Simulation summary

* Al2AgO3Br (Cm, #8): hybrid DFT (HSE06) elastic-constant Debye temperature T_D 297.6 K
* AlAsS4 (I-4): DFT (r2SCAN) lowest ω_opt(Γ) (< 0 if imaginary) 99.72 cm^-1, mean phonon thermal conductivity κ_ph at a temperature of 300 K 6.316 W m⁻¹ K⁻¹, κ_L perpendicular to c at 300 K 5.627 W m⁻¹ K⁻¹, lattice thermal conductivity κ_L along c at 300 K 7.696 W m⁻¹ K⁻¹, Tr(κ_L)/3 at 300 K with zero isotopic mass variance 6.354 W m⁻¹ K⁻¹
* ordered Mg0.5Cd0.5O (Pmmn, #59): MACE-MPA-0 (machine-learned potential) atomic volume 11.7 Å³/atom
* SnBa3S4O (R3m, #160): MACE-MPA-0 (machine-learned potential) atomic volume 30.9 Å³/atom